{"formula": "BP:Si (F-43m, N_Si = 6.7×10²⁰ cm⁻³, 1.56% of B sites)", "case": "neutral impurities periodically arranged on sites of -43m symmetry, cell dimensions from r2SCAN for the undoped crystal", "xc": "DFT (r2SCAN)", "remark": "not checked against measurements", "mean nearest-neighbor distance of Si [Å]": 2.162, "displacement of Si from the lattice site [Å]": 0.00, "mean nearest-neighbor distance of the replaced atom in the undoped host [Å]": 1.964}